Formula, Case, Functional, Remark, Initial-state energy relative to the isolated neutral passivated site and gas-phase NH3 [eV]
"threefold-coordinated Si atom with one dangling bond and three Si neighbours, near the interface between Al2O3 and Si(001)", "0.9 Å into the Si from interface 1, the upper (001) face of Si against Al2O3, total charge 0, reaction: Si-H + NH3 → Si-NH2 + H2", r²SCAN+rVV10, one path at one site in one model; an end point may not be fully relaxed; the path dips below its start; not checked against measurements, 0.44
"O3≡Si• dangling bond near the SiO2/Si0.75Ge0.25(110) interface, with the Si0.75Ge0.25 pseudomorphically strained to Si", "4.3 Å into the amorphous SiO2 from interface 2, total charge 0, reaction: Si-H + NH3 → Si-NH2 + H2", r²SCAN+rVV10, one path at one site in one model; an end point may not be fully relaxed; may include a change elsewhere in the stack; the path dips below its start; the reactants have a lower arrangement; not checked against measurements, 0.30